Calculated properties

gaseous Rh(hfac)(CO)2⁺, doublet, cation of: dicarbonyl(hexafluoroacetylacetonato)rhodium | ωB97X-D3(BJ) | distance between the central Rh atom and a coordinating O atom 1.984 Å | distance between the central Rh atom and a coordinating C atom 1.986 Å | C–Rh–C valence angle 94 ° | smallest angle subtended at rhodium by its carbon and oxygen neighbours 87 ° | largest angle subtended at Rh by C and O 179 ° | O–Rh–O valence angle 92 °